Computed values

crystal, symmetry, system, method, result
(010)-oriented Au1 Bi1 surface, Fddd, slab thickness = 9.1 Å, r²SCAN, mean NN distance 2.839 Å; distance between the top and bottom atomic planes of the slab 7.204 Å; shortest nearest-neighbor distance 2.782 Å
Ga2 La1 Zr2, I4/mmm, -, GGA-PBEsol, formation energy from the elements -0.45 eV per atom